Calculated properties

| Crystal | Space group | System | Theory | Remark | Result |
|---|---|---|---|---|---|
| InSbSSe2 | - | V_{In} (q = 0) defect in a sheet, calculated in a cell of 35 atoms | r2SCAN | doubtful: the cells may differ in a second way, such as a distortion that only some of them made, so their differences needn't come from the stated change | vertical distance between the top and bottom atoms 6.900 Å; average outward displacement of the defect's nearest neighbors 0.046 Å; largest displacement magnitude among host-lattice atoms 1.822 Å |
| HfSn2S3Se3 | - | Sn_{S} (q = 0) defect (next to 3 Sn) in a sheet, calculated in a cell of 27 atoms | r2SCAN | - | vertical distance between the top and bottom atoms 4.004 Å; average outward displacement of the defect's nearest neighbors 0.171 Å; largest displacement magnitude among host-lattice atoms 0.574 Å |
| Zr2TaSe6 | - | neutral Ta vacancy in a sheet, 36-atom cell | r2SCAN | - | vertical distance between the top and bottom atoms 3.255 Å; average outward displacement of the defect's nearest neighbors 0.148 Å; largest displacement magnitude among host-lattice atoms 0.164 Å |
| LuOBr | - | Te_{Br} defect in a sheet, 12.5% Te doping | r2SCAN | - | vertical distance between the top and bottom atoms 6.981 Å; doped-site bond distance d_avg, averaged over the 3 nearest neighbours 3.140 Å; relative change in area per atom -0.427 % |
| ScSeCl | - | Cl_{Se} (q = 0) defect in a sheet, calculated in a cell of 36 atoms | r2SCAN | - | vertical distance between the top and bottom atoms 5.430 Å; average outward displacement of the defect's nearest neighbors 0.074 Å; largest displacement magnitude among host-lattice atoms 0.102 Å |
| HfSHBr | R3m, rhombohedral | sheet, 2-layer | HSE06+D3 | - | vertical distance between the top and bottom atoms 10.34 Å; mean interlayer distance 6.849 Å |
| Rb3HCl2 | - | (11-20) film, around 9 Å thick, {110} surface in the parent cubic setting, substitutional K on the outermost Rb sites | PBEsol | - | vertical distance between the top and bottom atoms 6.817 Å; d_NN between a substituted site and the rest of the film 3.017 Å |
| Th2S2SeH2 | R-3m, rhombohedral | sheet, 3-layer | r²SCAN+D3(BJ) | - | vertical distance between the top and bottom atoms 27.73 Å; mean interlayer distance 10.23 Å |